DFT results

Ti6PdCd in #200 | GGA-PBEsol | density of electronic states g(E) within roughly 0.2 eV on either side of the Fermi level 1.284 states/eV per atom | Voigt–Reuss–Hill shear modulus 51.47 GPa | isotropic Young's modulus in the Voigt–Reuss–Hill (VRH) scheme 136.8 GPa | elastic tensor component C11 227.2 GPa | elastic tensor component C12 86.22 GPa | elastic tensor component C44 41.62 GPa
Ga3AlP3Sb in #38 | GGA-PBEsol | hole effective mass (harmonic mean over directions) 0.160 m_e | Voigt–Reuss–Hill shear modulus 43.81 GPa | isotropic Young's modulus in the Voigt–Reuss–Hill (VRH) scheme 109.9 GPa | Poisson's ratio (Voigt–Reuss–Hill average) 0.254 | Vickers hardness (empirical model) 6.615 GPa